Compound & Space group & Case & Theory & Remark & Result \\
\hline
(001)-oriented anatase TiO$_2$ after surface hydroxylation (4.7 × 10¹⁴ terminal OH groups/cm²) & - & surface Ti atom (bonded to 6 O; 1.5 Å below the adsorbate-free surface's top heavy atom) beside reacted MoF6 (split into F5MoO (with O from the slab, on Ti) and F (on Ti)), coverage 0.78 × 10¹⁴ cm⁻² & HSE06 ΔSCF on r²SCAN+rVV10 geometries & its lab check passed, but had no case like this; the real surface's full reconstruction is left out; its calibration, in a metal, may not carry over; other products may be lower; less sure for a transition metal in a compound & Ti 2p3/2 BE (vs. E$_{vac}$ of the adsorbate-free surface, one-point calibration to experiment) 463.87 eV \\
C adatoms on the Si-terminated (011) surface of IrSi (axes b < a < c) & - & A = 1.57 nm² & r²SCAN+rVV10//rev-vdW-DF2 & not checked against measurements; the surface itself rearranges; lies above a mixture of thinner and denser layers in rev-vdW-DF2 & average formation energy per adsorbate at a coverage of 7.6 nm⁻², relative to gas-phase CH$_4$ and H$_2$ 3.12 eV \\
Cl adatom on Hf/N-terminated HfN(100) & - & - & detailed balance with unit sticking on rev-vdW-DF2 & this method missed its lab check on binding energies; the program warned about an electronic state & log10 of the rate constant for desorption in s⁻¹ at 200 °C -36.3; log10 of the rate constant for desorption in s⁻¹ at 300 °C -27.5; log10 of the rate constant for desorption in s⁻¹ at 400 °C -21.4 \\
fluorinated wurtzite ZnO (10$\bar{1}$0) surface with an F coverage of 11.9 nm⁻² & - & ligand transfer F* + SiCl3(CH3) → Cl* + SiFCl2(CH3), which hands Cl to a top Zn atom (originally bonded to 4 F and 1 O), cell area 1.34 nm² & ωB97M-V//r²SCAN+rVV10 & not checked against measurements; the surface is metastable, as it has a lower form & E$_{ads}$ before reaction (negative = bound) -0.60 eV; reaction energy from the separated reactants to the separated products -1.03 eV; reaction energy with products still adsorbed, relative to the separated reactants -1.03 eV; energy change on desorption of the gaseous product 0.00 eV \\
non-crystalline In-Ga oxide of metal composition In:Ga = 1:1 & - & nearest metal to an H on metal at an O vacancy holding one H (charge -1; with two electrons trapped on metals) & DFT-r2SCAN & such values missed their lab check; a learned potential made the glass; some sites may ionize in a larger cell; most sites are probably less stable than at charge +1 & mean abs(C_Q) of ⁷¹Ga for 7 sites with Ga as that atom 14.9 MHz; smallest magnitude of the ⁷¹Ga quadrupole coupling constant C_Q over 7 sites where the metal is Ga 8.5 MHz; ⁷¹Ga QCC magnitude (C_Q), max. of 7 sites where the metal is Ga 23.8 MHz; 1σ spread in the absolute ⁷¹Ga quadrupole coupling constant C_Q across 7 sites where the atom is Ga 5.6 MHz \\
gas-phase dissociative ionization e⁻ + Si(O)Me2 → SiMe2 + O⁺ + 2 e⁻ & - & - & PBE0-D3(BJ)//ωB97X-D3(BJ) & not checked against measurements & thermochemical threshold E$_{th}$(0 K) 20.31 eV \\
decomposition of surface-bound CH$_2$CHC(O)CHCCC to surface-bound CH$_2$CC(O)CHCCC and hydrogen adatom on Ir(211) & - & - & r²SCAN+rVV10//rev-vdW-DF2 & the same calculation in rev-vdW-DF2 missed its lab check; the barrier may be far too high, as the path may not begin at the reactant's lowest pose & activation barrier relative to the adsorbed reactant 0.87 eV \\
β-silicon nitride & - & Pt incorporated on the Si sublattice, spin magnetic moments of 1 and 0 μB in charge states -3 and -4, respectively & HISS & an unsure charge correction; this method missed its lab check & (3-/4-) thermodynamic transition level above the valence band edge 5.04 eV; (3-/4-) thermodynamic transition level below the conduction band edge 1.59 eV \\
the gas-phase ion-pair formation e⁻ + nPrNH2 → NH2CH2CH2⁺ (rearranged) + CH3⁻ + e⁻ & - & parent molecule: propylamine & PBE0-D3(BJ)//ωB97X-D3(BJ) & not checked against measurements & thermochemical threshold E$_{th}$(0 K) 9.04 eV \\
amorphous InGaZnO4 & - & Zn atom (bonded to 5 O; 2.40 Å from the defect) at interstitial H (charge +1; as a hydroxyl; nearest metals Zn at 2.2 Å, Zn at 2.4 Å, Zn at 2.7 Å, In at 2.7 Å and In at 2.9 Å) & DFT-r2SCAN & not checked against measurements; a learned potential made the glass; without the cell's charged background, about 0.2 eV higher per unit of positive charge; with the core hole its sign may differ & initial-state ΔBE(Zn 1s) vs. the Zn mean in the defect-free film -0.11 eV; Zn 1s binding energy shift in the initial-state approximation, relative to the same atom without the defect 0.12 eV \\
silicon & - & defect pair of As at a substitutional site and interstitial C, charge 0, spin 1/2, about Cs symmetry, nucleus: Si with 3 Si at 2.31 to 2.37 Å and 1 As at 2.34 Å, 3.36 Å from the atom with the most spin, mean of 2 alike & r²SCAN on HSE06 geometries & sensitive to the k-mesh & ∫(ρ↑ − ρ↓) dV over the atom's Voronoi cell 0.040 electrons \\
polar orthorhombic (Pca21) HfO$_2$ & - & coherent (nucleation-free) switching with polar-spacer role reversal, (101) film, +2% biaxial strain & r²SCAN+rVV10 & another path to the same state is lower & volume per cation at the transition state 35.56 Å^3; calculated bandgap energy (at the transition state) 5.54 eV \\
the reaction Sc(C2H5)I2* → Sc(C2H4)I2* + H* on Al/Sc-terminated Al3Sc(111) & - & - & RPBE//rev-vdW-DF2 & this method puts whole depositions too far uphill & reaction energy E$_{rxn}$, non-interacting separate adsorbates 0.29 eV \\
hexagonal wurtzite Al$_{0.75}$Y$_{0.25}$N(0001) slab between the N-terminated (111) surfaces of two NbN electrodes shorted together & - & 8 cation layers thick, ordered alloy with minority cations in zigzag chains, rock-salt NbN strained to match the film, abrupt interfaces, single domain & r²SCAN+rVV10 & the same calculation in HSE06 missed its lab check; the electrode is strained by up to 7.4%; an electrode reconstructed & electron barrier height for polarization directed away from the interface 2.18 eV; φ$_{Bn}$ at the interface where P points from the film into the electrode 1.90 eV; p-type Schottky barrier with polarisation pointing away from the interface 1.15 eV; hole injection barrier at the electrode to which the polarization points 1.43 eV \\
gas-phase reaction Si(CH3)3(OCH(CH2N(CH3)2)(CH3)) → CH3N(CH3)CH2C(CH3)O + SiH(CH3)3 & - & - & ωB97M-V//PBE0-D3(BJ) & not checked against measurements & reaction enthalpy at 298 K 162.5 kJ mol⁻¹ \\
reaction Al(dmap)(CH3)2* → Al(dmap)(CH3)* + CH3* on Cu(111) & - & dmap: 1-dimethylamino-2-propoxide & harmonic transition-state theory on rev-vdW-DF2 & this method missed its lab check on barriers & log10 k$_{fwd}$ (s⁻¹) at 200 °C 6.3; log10 k$_{fwd}$ (s⁻¹) at 300 °C 7.3; log10 k$_{fwd}$ (s⁻¹) at 400 °C 8.0; log10 of the reverse rate constant in s⁻¹ at 300 °C, per site at unit coverages 8.0; log10 of the fraction of gas-phase collisions with the surface that lead to reaction at 300 °C -2.7 \\
layered hexagonal polymorph of Al$_{0.75}$Sc$_{0.25}$N (kept unbuckled) containing 8.33% zinc in its cation sublattice and 8.33% oxygen in its anion sublattice & - & zero stress, one Al$_{32}$Sc$_{12}$Zn$_4$N$_{44}$O$_4$ special quasirandom structure (SQS) & DFT-PBEsol & not checked against measurements & energy difference from the wurtzite phase, E − E$_{wurtzite}$ 97.6 meV per formula unit \\
polar orthorhombic (Pca21) ZrO$_2$ with Ca on 3.12% of the cation sites and compensating vacancies on 1.56% of the O sites & - & biaxially strained (-3%) (111) film, single Zr$_{31}$CaO$_{63}$ SQS, coherent polarization reversal, O-crossing path through Pbcm (cation planes traversed) & r²SCAN+rVV10 & this method missed its lab check; real films switch at far lower fields & intrinsic coercive field for forward switching, from the steepest slope of the energy path 12.2 MV/cm; backward-switching intrinsic E$_c$, from the steepest gradient of the energy–polarization path 14.1 MV/cm \\
rocksalt-phase GaN, O on 6.25% of anion sites, compensating cation vacancies on 2.08% of cation sites & - & variable-cell relaxation to zero stress, Ga$_{47}$N$_{45}$O$_3$ supercell & DFT-PBEsol & the same calculation in HSE06 missed its lab check & calculated bandgap energy (counting any defect levels) 0.63 eV \\
BaNb$_4$O$_6$ & P4/mmm & r2SCAN lattice parameters and atomic positions & r²SCAN + Boltzmann transport with a constant mean free path & not checked against measurements & three-axis average of the transverse orbital MR at a field-mean free path product of 100 T nm 1.2 %; three-axis average of the transverse orbital MR at a field-mean free path product of 1000 T nm 28 %; relative resistivity change from orbital motion in a longitudinal magnetic field, averaged over three axes at Bℓ = 100 T nm 0.68 %; relative resistivity change from orbital motion in a longitudinal magnetic field, averaged over three axes at Bℓ = 1000 T nm 8.4 % \\
an isolated pair of neutral H and Re atoms & - & lowest electronic state found & scalar-relativistic r²SCAN & - & highest occupied molecular orbital (HOMO) energy at r = 0.7 Å -5.09 eV; highest occupied molecular orbital (HOMO) energy at r = 0.8 Å -4.96 eV; highest occupied molecular orbital (HOMO) energy at r = 0.9 Å -4.84 eV; highest occupied molecular orbital (HOMO) energy at r = 1 Å -4.74 eV; highest occupied molecular orbital (HOMO) energy at r = 1.1 Å -4.66 eV; highest occupied molecular orbital (HOMO) energy at r = 1.2 Å -4.60 eV \\
Si–O bond cleavage in Si(OH)$_3$-OAl(OH)$_2$(H$_2$O) (aluminum silicate cluster model) by OH⁻ in aqueous solution & - & 1 M etchant, 3 more waters treated explicitly, associative channel & B3LYP-D4/C-PCM & this method missed its lab check; the metal has fewer neighbors than in many solids, so may react far more easily than its film; the metal may hold too few waters; forms with a further bridge, which can be much lower, were left out & Gibbs free energy increase at 25 °C between the two points that define the ωB97M-V barrier 125.6 kJ mol⁻¹ \\
bare TiSi$_2$(001) in the C54 phase & - & MoO2Cl2 adsorbed on a full inhibitor layer of aniline (bound by aniline → C6H6N* + H*; 4.5 per nm²), less one molecule per cell,, surface cell area 1.57 nm², p = 10 Pa & transition-state theory on rev-vdW-DF2//r²SCAN+rVV10 & not checked against measurements; the slab has a lower form; with estimated vibrations & log10 of the equilibrium site occupancy (fraction of sites) by the intact molecule at 400 °C, neglecting reactions -8.1 \\
ε-Au$_3$In & - & with b the longer of the a and b axes & RPBE & not checked against measurements & (ħω_p,a)² 76.5 eV²; square of the intraband plasma energy along the b axis 61.9 eV²; ħ²ω_p² (Drude, E ∥ c) 51.6 eV² \\